According to ωB97X-D3(BJ), the gas-phase reaction Mo(N(CH3)2)4 + cyclo[NHSiH2NHSiH2] → Mo(NHSiH2NHSiH2N(CH3)2)(N(CH3)2)3 (second reactant: a molecular model of a silazane ring of two Si; surface modeled: silicon nitride) (remark: a structure keeps a stray imaginary mode) has a singlet TS entropy with respect to the isolated reactants (step 1 of 2, 298 K, 1 bar) of -196.4 J/(mol K) and a zero-point energy contribution to the transition-state enthalpy relative to the separated reactants (singlet pathway, step 1 of 2) of 11.8 kJ/mol.
According to HSE06 (partly with r²SCAN force constants) + T-matrix and Boltzmann transport, an interstitial palladium atom (Pd_{i}) in c-silicon (charge state 0, defect concentration 1×10²⁰ cm⁻³, T = 300 K, within the RTA) (remark: the same calculation in r2SCAN missed its lab check; rough, as an atom is too loosely held to be harmonic) has a frequency up to which the spectral thermal conductivity integrates to 50% of κ_lat of 3.5 THz and a phonon mean free path (MFP) at which cumulative κ reaches 50% of the total of 120 nm.
At the HSE06 on r²SCAN geometries level, a Zn atom (bonded to 5 O; to 4 O without the defect; 2.76 Å from the defect) at interstitial H (charge +1; as a hydroxyl; nearest metals Zn at 2.4 Å, In at 2.6 Å, Zn at 2.8 Å, Ga at 3.2 Å and Ga at 3.4 Å) in a-In–Ga–Zn–O with cation ratio In:Ga:Zn = 3:2:1 (remark: such values missed their lab check; a learned potential made the glass; the sign means little, as η is near 1) shows an electric quadrupole interaction constant C_Q(⁶⁷Zn) of 19.3 MHz.
According to HSE06 ΔSCF on r²SCAN geometries, an O atom (neighbours Ga at 1.89 Å (which has 4 O), Zn at 1.94 Å (4 O), Zn at 2.05 Å (4 O), Zn at 2.16 Å (4 O); 2.61 Å from the defect) at interstitial H (charge -1; as H on metal; nearest metals Zn at 1.7 Å, Zn at 2.0 Å, Zn at 2.4 Å, Zn at 2.5 Å and Zn at 2.9 Å) in amorphous ternary oxide containing gallium and zinc in a mole ratio of 1 to 5 (remark: not checked against measurements; a learned potential made the glass; usually not the lowest form at this charge; without the cell's charged background, about 0.2 eV higher per unit of positive charge) has an O 1s core-level shift (CLS) from the mean O binding energy in the pristine film of -0.17 eV.
According to harmonic transition-state theory on optB88-vdW//rev-vdW-DF2, H2O* → OH* + H* on Rh(211) precovered with 7.5 O/nm² (1.07 nm² surface supercell) (remark: the same calculation in rev-vdW-DF2 missed its lab check on clean surfaces' barriers) has a base-10 logarithm of the forward reaction rate constant in s⁻¹ at 200 °C of 1.8, a base-10 logarithm of the forward reaction rate constant in s⁻¹ at 300 °C of 3.6, a base-10 logarithm of the forward reaction rate constant in s⁻¹ at 400 °C of 4.9, a log10(k_rev/s⁻¹) at 300 °C, per site at unit coverages of 5.5 and a log10 of the unblocked reaction probability per gas-surface encounter at 300 °C (no blocking by the layer) of -7.4.
At the r²SCAN with a full core hole level, an O atom (neighbours Ga at 1.83 Å (which has 4 O), Ga at 1.88 Å (4 O), In at 2.45 Å (7 O), In at 2.62 Å (6 O)) in amorphous ternary oxide containing indium and gallium in a mole ratio of 2 to 1 (non-defective cell, melt-quench realization 1, spectrum broadened by 1 eV, photon energies calibrated using the experimental ZnO peak) (remark: not checked against measurements; a learned potential made the glass) shows an O K-edge absorption cross section at the 1st of 3 peaks of 1.25 Mb, an O K-edge XANES peak height (absolute cross section, 2nd of 3 peaks) of 0.95 Mb and an O K-edge XANES peak cross-section (peak 3 of 3) of 0.46 Mb.
At the r²SCAN+rVV10 level, a C atom (bonded to 3 H and Al, and to Zr of the surface) of intact adsorbed AlMe2Cl on clean monoclinic ZrO2(-111) slab (0.75 nm⁻² coverage) shows a minimum C–H bond length of 1.09 Å, a d_max(C–H) of 1.10 Å, a d(C–Al) of 2.01 Å, a C–Zr(surf) bond length of 2.85 Å and a z coordinate relative to the highest non-hydrogen atom of the slab without adsorbate of 1.9 Å.
According to LDA, a parallel bilayer of CdI2-type ZnBr2 on PtSe2 sliding from AbC AbC to AbC BcA stacking (sites lettered from the bottom, anions in capitals, strained to a common lattice) (remark: not checked against measurements) has a peak interlayer shear stress (out of AbC BcA stacking) of 329 MPa.
According to ωB97M-V/SMD//B3LYP-D4, the aqueous cleavage of the Sc-N bond of Sc(OH)2(H2O)-NHSc(OH)2(H2O) (a cluster model of ScN) by acid hydrolysis with H3O⁺ (3 further explicit waters, etchant at 1 mol/L, hydrolysis) (remark: this method missed its lab check; includes the metal's uptake of water; the metal may hold too few waters; forms with a further bridge, which can be much lower, were left out) has a ΔG(separated reactants → reactant complex) at 25 °C of -128.9 kJ/mol, a Gibbs energy of the transition state relative to the separated reactants (Sc-N breaks and 2 H transfers, 25 °C) of -73.4 kJ/mol and a free energy of the product complex with respect to the isolated reactants at 25 °C of -175.9 kJ/mol.
According to LAK ΔSCF on r²SCAN geometries, a Ga atom (neighbours O at 1.79, 1.84, 1.88 and 1.90 Å; nearest metal Zn at 2.89 Å; 2.29 Å from the defect) at interstitial H (charge +1; as a hydroxyl; nearest metals Ga at 2.3 Å, Zn at 2.4 Å, Ga at 2.5 Å, Ga at 2.5 Å and Zn at 2.6 Å) in amorphous ternary oxide containing gallium and zinc in a mole ratio of 2 to 1 (remark: not checked against measurements; a learned potential made the glass; without the cell's charged background, about 0.2 eV higher per unit of positive charge) has a Ga 2p core-level shift (CLS) from the mean Ga binding energy in the pristine film of 0.23 eV.
At the r²SCAN level, interstitial phosphorus (P_{i}) in zincblende indium phosphide in F-43m, no. 216 (charge +3, Td symmetry, local vibrational mode: the 2nd highest of 2 found about its light atoms, mostly of atoms other than the defect's P, in a phonon gap) (remark: further local modes may be missing; may depend on the cell's size and k-points) shows a weight in the mode's kinetic energy distribution (KED) of a single P at 2.38 Å from the defect P, highest of 3 such atoms of 0.26, a mode kinetic energy fraction on the 2nd largest contributor of the 3 P neighbors 2.38 Å from the defect's P of 0.24, a fraction of the mode's kinetic energy on one P atom 2.38 Å from the defect P (3rd largest among 3 such atoms) of 0.24 and a proportion of the vibrational mode's kinetic energy localised on one phosphorus atom 2.37 Å from the defect's phosphorus of 0.21.
According to r²SCAN, an O atom (bonded to 3 In and 1 Zn; 3.17 Å from the defect) at an O vacancy (charge 0; the missing O was bonded to 1 In and 2 Zn; nearest metals Zn at 1.2 Å, In at 1.8 Å, Zn at 2.5 Å, Zn at 3.3 Å and Zn at 3.3 Å) in a-In–Ga–Zn–O with cation ratio In:Ga:Zn = 2:1:3 (remark: not checked against measurements; a learned potential made the glass; with the core hole its sign may differ) has an O 1s XPS binding energy shift (initial-state approximation) referenced to the mean of all O sites in the defect-free film of -0.27 eV and an initial-state O 1s core-level shift (CLS) from the same atom's binding energy in the pristine structure of -0.12 eV.
At the optB88-vdW//rev-vdW-DF2 level, Zr(CH3CH(CH2)CH3)Cl3_ads → ZrCl3_ads + CH3CH(CH2)CH3_ads on Al-terminated D023-ZrAl3(110) (remark: the same calculation in rev-vdW-DF2 missed its lab check) shows an energy barrier for the surface reaction from the adsorbed initial state of 0.56 eV.
At the LAK on r²SCAN geometries level, an O atom (neighbours Ga at 1.86 Å (which has 4 O), Ga at 1.87 Å (3 O), In at 2.27 Å (6 O); 2.2 Å from the defect) at an O vacancy (charge 0; the missing O was bonded to 1 In and 2 Ga; nearest metals Ga at 1.2 Å, In at 2.2 Å, Ga at 2.6 Å, Ga at 2.8 Å and Ga at 3.5 Å) in amorphous ternary oxide containing indium and gallium in a mole ratio of 1 to 2 (remark: such values missed their lab check; a learned potential made the glass) shows an electric quadrupole coupling constant C_Q of the O-17 nucleus of 5.51 MHz and an asymmetry parameter of the nuclear quadrupole interaction of 0.38.
At the r²SCAN level, chlorine diffusion in bulk face-centered cubic iridium (remark: this method missed its lab check) shows an E(substitutional Cl) − E(most stable Cl state there) of 0.20 eV and a substitutional chlorine–iridium vacancy pair energy relative to the most stable chlorine state there of 0.00 eV.
At the r²SCAN+rVV10//rev-vdW-DF2 level, the reaction Sc(MeCp)2* → Sc(MeCp)* + (MeCp)* on Sc/Si-terminated ScSi(010) (axes c < a < b) (remark: this method puts whole depositions too far uphill) shows a ΔE_r (each adsorbed species calculated separately) of 0.70 eV.
At the DD-r²SCAN level, antisite zinc on the gallium sublattice neighboring nitrogen on the oxygen site (Zn_{Ga}–N_{O}) in IGZO in P2/m, no. 10 (ordered-cation model, O site with local environment Ga×2, Zn×2, mean 2.03 Å, N↑ − N↓ equivalent to 1 μB at q = -1 and 0 μB at q = -2) (remark: the pair isn't bound at some charges) shows a double acceptor level (1-/2-) above E_v of 3.38 eV and a double acceptor level (1-/2-) below E_c of 0.70 eV.
At the r²SCAN+rVV10 level, a V atom (in Cl2HOV; bonded to O and 2 Cl, and to O of the surface) of the adsorbed product of the step O-VCl3* + H2O → O-VCl2(OH)* + HCl (earlier: VCl4 binds at O-H and loses Cl as HCl) on low-cristobalite SiO2 (101) facet terminated by single silanols at 4.9/nm² (0.61 nm⁻² coverage) (remark: the product may have lower forms) shows a d(V–O) of 1.72 Å, a minimum V–Cl bond length of 2.16 Å, a d_max(V–Cl) of 2.22 Å, a V–O(surf) bond length of 1.76 Å and a z coordinate relative to the highest non-hydrogen atom of the slab without adsorbate of 1.2 Å.
At the LAK on r²SCAN geometries level, an O atom (bonded to 1 Ga and 2 Zn; 2.13 Å from the defect) at an O vacancy (charge +2; the missing O was bonded to 2 Ga and 2 Zn; nearest metals Zn at 2.1 Å, Ga at 2.5 Å, Zn at 2.5 Å, Ga at 3.3 Å and Ga at 3.3 Å) in a-In–Ga–Zn–O with cation ratio In:Ga:Zn = 1:3:6 (remark: such values missed their lab check; a learned potential made the glass; includes a lasting rearrangement of the glass) shows an electric quadrupole coupling constant C_Q of the O-17 nucleus of -3.69 MHz.
At the r²SCAN level, gallium antimonide in F-43m, no. 216 (sheared along [11-2] on the (111) plane with hydrostatic pressure held at 4 GPa, remaining stresses relaxed, stress and strain referenced to the hydrostatically compressed crystal) shows a strain perpendicular to the slip plane at a shear strain of 21% of 0.0 %, a strain perpendicular to the slip plane at a shear strain of 24.5% of -0.3 %, a strain perpendicular to the slip plane at a shear strain of 26.3% of -0.4 %, a strain perpendicular to the slip plane at a shear strain of 28% of -0.5 %, a strain perpendicular to the slip plane at a shear strain of 29.8% of -0.7 % and a strain perpendicular to the slip plane at a shear strain of 31.5% of -0.9 %.
At the HSE06 level, an interstitial fluorine atom neighboring iron on the gallium site (F_{i}–Fe_{Ga}) in wurtzite gallium nitride (net spin moment: 3 μB for charge +1, 4 μB for charge 0, metastable defect configuration for charge +1) (remark: the same atoms are lower as another defect; the pair isn't bound at some charges; one charge would lose its carrier to a band; from an extrapolated curve; such values missed their lab check) shows a lattice relaxation energy in charge state +1, starting from the relaxed structure of charge state 0 of 0.27 eV and a HR factor, q = +1, starting at the q = 0 geometry of 5.5.
At the r²SCAN+rVV10 level, a C atom (bonded to 2 O and C, and to O of the surface) of intact adsorbed acetic acid on bare (010) β-Ga2O3 (0.73 nm⁻² coverage) (remark: the surface is metastable, as it has a lower form; at best metastable, as a reacted form is lower; a bond of the surface opens) shows a minimum C–O bond length of 1.35 Å, a d_max(C–O) of 1.42 Å, a bond length d(C-C) of 1.51 Å, a C–O(surf) bond length of 1.47 Å and a z coordinate relative to the highest non-hydrogen atom of the slab without adsorbate of 1.3 Å.
At the transition-state theory on PBEsol level, an isolated Mo atom adsorbed on Ru(0001) covered by two pseudomorphic W overlayers (remark: not checked against measurements; the search for paths was incomplete; probably depends on the cell's size; the added element's arrangement is assumed; the prefactor is assumed, and may be tenfold off) shows a surface-diffusion hop rate per path, lowest-barrier direction, 25 °C of 4.8e+09 s⁻¹, a surface-diffusion hop rate per path, lowest-barrier direction, 100 °C of 2.5e+10 s⁻¹, a surface-diffusion hop rate per path, lowest-barrier direction, 250 °C of 1.8e+11 s⁻¹ and a surface-diffusion hop rate per path, lowest-barrier direction, 400 °C of 5.9e+11 s⁻¹.
According to rev-vdW-DF2, a vertical heterostructure of one WSe2 monolayer on one polar α-In2Se3-type In2S3 monolayer (30°-twisted 2×2-on-√3×√3 heterostructure, misfit strain in the polar layer, its octahedral side in contact, its dipole directed away from WSe2) (remark: not checked against measurements; rough, as the gap is nearly or fully closed) has a vacuum-to-vacuum electrostatic potential step (top minus bottom) of -0.967 V.
According to r²SCAN+rVV10, polar Pca2₁ HfO2 with cation-site fractions of 3.12% Si and 3.12% Sn (stress-free, one Hf30SiSnO64 SQS, homogeneous ferroelectric reversal along the tetragonal-mediated path) (remark: the tetragonal structure is distorted) has a V/N_cation at the transition state of 33.34 Å^3 and a calculated electronic band gap (at the transition state) of 4.55 eV.
According to HSE06, a V_O defect in the vicinity of the interface between Al2O3 and the In-terminated (001) surface of InAs (4.5 Å into the amorphous Al2O3 from interface 2, the lower cation-terminated (001) face of InAs against Al2O3, at a site bonded to 3 Al) (remark: one site in one model; one charge is only metastable; this method missed its lab check) has a (+1/0) charge transition level above the VBM of InAs of 0.36 eV, an E_CBM(InAs) − ε(+1/0) of -0.12 eV, a +1/0 trap level above the valence band edge of amorphous Al2O3 of 2.40 eV and a (+1/0) charge transition level below the CBM of amorphous Al2O3 of 3.04 eV.
At the harmonic transition-state theory on rev-vdW-DF2 level, the reaction SiH2Cl2* → SiH2Cl* + Cl* on Ni-terminated δ-Ni2Si(100) (axes b < a < c) precovered with 5.7 Cl per nm² (1.05 nm² surface supercell) (remark: this method missed its lab check on clean surfaces' barriers; the barrier may be too high, as the path starts above the reactants' lowest state) shows a log10(k_rev/s⁻¹) at 300 °C, per site at unit coverages of 4.5 and a log10 of the unblocked reaction probability per gas-surface encounter at 300 °C (no blocking by the layer) of -0.2.
According to r²SCAN, indium in place of an niobium atom in amorphous Ni60Nb40 (avg. over sites) (remark: this method missed its lab check; a learned potential made the glass; only 2 sites gave a value; sites were chosen for an easy hop of the host's atom) has a vacancy-assisted diffusion activation energy measured from the Nb self-diffusion value (difference of migration barriers, less the binding to the vacancy) of -0.46 eV.
According to r²SCAN+rVV10, SiH3(NMe2) adsorbed on bare tetragonal W2N(001), of the β-Mo2N type (intact molecule, surface coverage 0.68 nm^-2) (remark: partly dissociated, with a bond stretched by over 18%; the surface is metastable, as it has a lower form; at best metastable, as a reacted form is lower in r2SCAN+rVV10) has a d_min(Si_ads-W_surf) of 2.61 Å, a d_min(N_ads-W_surf) of 2.25 Å, a d_min(Si_ads-N_surf) of 2.03 Å, a d_min(H_ads-W_surf) of 1.85 Å, a largest change in Si-H bond length on adsorption of 0.301 Å and a largest change in Si-N bond length on adsorption of 0.268 Å.
At the RPBE//r²SCAN+rVV10 level, the ligand transfer F* + Ga(CH3)3 → CH3* + GaF(CH3)2, which hands CH3 to a top Hf atom (originally bonded to 6 F) on amorphous HfF4 (1.39 nm² cell) (remark: r2SCAN+rVV10 missed its lab check on barriers; a higher saddle may lie on the way; one site of one small amorphous model) shows an activation barrier relative to the adsorbed state of 0.03 eV, a transition state energy with respect to the separated reactants of 0.24 eV and a reverse activation energy from the adsorbed products of 0.07 eV.
At the r²SCAN+rVV10 level, acetylacetone (enol) adsorbed on β-Si3N4(10-10) with 4.5 NH2 and 4.5 NH per nm² (coverage 0.76 per nm², intact) (remark: at best metastable, as a reacted form is lower in r2SCAN+rVV10) shows a minimum H-bond length, surface N-H···O (H···acceptor distance) of 2.13 Å and a largest change in O-H bond length on adsorption of -0.012 Å.
According to r²SCAN, substitutional Bi on the Al site in sapphire (Al₂O₃) (net spin 1 μB at charge +1 and 0 μB at charge 0) (remark: such values missed their lab check) has a lattice relaxation energy in charge state +1, starting from the relaxed structure of charge state 0 of 1.04 eV, a HR factor, q = +1, starting at the q = 0 geometry of 22, an energy of the effective phonon mode at charge +1, 1D configuration coordinate for the +1/0 transition of 36 meV, a lattice relaxation energy in charge state 0, starting from the relaxed structure of charge state +1 of 1.15 eV, a HR factor, q = 0, starting at the q = +1 geometry of 24 and an energy of the effective phonon mode at charge 0, 1D configuration coordinate for the +1/0 transition of 37 meV.